DFT results

YCuTe2 (P3m1), vacant copper site
functional: HSE
E(0/-) - E_VBM: 0.02 eV
E_CBM - E(0/-): 1.10 eV

silver monofluorophosphate (C2/c), oxygen on the fluorine site
functional: r²SCAN with HSE06 band edges
remark: further charges may be stable
E(0/-) - E_VBM: 1.32 eV
E_CBM - E(0/-): 1.35 eV

AlGeO3 (P-31m), substitutional chlorine on the oxygen site
functional: DD-RSH-CAM
remark: further charges may be stable
E(+/-) - E_VBM: 4.92 eV
E_CBM - E(+/-): 1.94 eV

monoclinic zinc tungstate, native tungsten interstitial
functional: HSE
remark: further charges may be stable
E(+/0) - E_VBM: 3.12 eV
E_CBM - E(+/0): 1.26 eV

AlSb (F-43m), Mg on Al's site
functional: r²SCAN+rVV10 with HSE06 band edges
E(0/-) - E_VBM: 0.06 eV
E_CBM - E(0/-): 1.71 eV

dimagnesium carbide (Fm-3m), substitutional phosphorus on the carbon site
functional: r²SCAN with HSE06 band edges
E(+/0) - E_VBM: 1.38 eV
E_CBM - E(+/0): 0.02 eV

monoclinic hafnium oxide, substitutional nitrogen on the oxygen site neighboring substitutional calcium on the hafnium site
functional: r²SCAN
remark: the host may rearrange around Ca_Hf–N_O(+4); Ca_Hf–N_O(+4) may not be converged
E(4+/3+) - E_VBM: -0.24 eV

BiSb3Te6 (P21/m), vacant antimony site, Wyckoff position 2e at (0.58, 0.25, 0.64)
functional: HSE
remark: further charges may be stable
E(+/3-) - E_VBM: 0.12 eV
E_CBM - E(+/3-): 0.49 eV